Calculated properties

crystal, space group, case, method, remark, result
Zn7Ga24O4N26, Imm2, -, r2SCAN meta-GGA, -, shear modulus 29 GPa; tensile modulus 79 GPa
orthorhombic Li3SnGe2, No. 63, -, r2SCAN meta-GGA, -, intermediate principal plasma energy normalized to the largest 0.44; α_sol (flat surface) 41 %; visible light transmittance of a film 10 nm thick 34 %; plasmonic quality factor −ε1/ε2 at 633 nm 0.00; reflectivity at 633 nm 58 %; absolute reflectance anisotropy between polarizations at 633 nm 54 points
D03 TaW3, -, -, "the bands' velocities (r2SCAN, with PBEsol's spin-orbit correction)", -, r2SCAN plasma energy including any spin-orbit correction 6.60 eV
hexagonal ordered Mg0.5Zn0.5O, No. 194, -, r2SCAN meta-GGA, -, density 4.19 g/cm^3; formation energy ΔEcp relative to the most competing phases 266 meV/atom; cohesive energy (E_coh) 4.25 eV per atom
orthorhombic ordered Hf1.5Zr0.5B3, No. 38, -, r2SCAN meta-GGA, -, formation enthalpy -1.0 eV per atom
tetragonal GaAsO4, No. 109, -, r2SCAN meta-GGA, -, shear modulus 115 GPa; tensile modulus 292 GPa
Ni(BrO3)2, P21, temperature: 300, HSE06 hybrid DFT, without scattering by spins, "lattice thermal conductivity along the most conductive direction at 300 K from the Boltzmann transport equation with HSE06 1.41 W m-1 K-1; average isotopically pure lattice thermal conductivity at 300 K (BTE, HSE06) 1.04 W m-1 K-1; lattice thermal conductivity κa at 300 K (Boltzmann transport, HSE06 hybrid functional) 1.40 W m-1 K-1; lattice contribution to the thermal conductivity along b at 300 K (Boltzmann transport, HSE06 hybrid functional) 0.57 W m-1 K-1; lattice thermal conductivity along the c axis at 300 K (BTE, HSE06) 1.13 W m-1 K-1"
tetragonal Hf3Co2Cu2Sb4, No. 115, "(110)-oriented surface, spin polarisation off", r2SCAN meta-GGA, -, work function φ 3.8 eV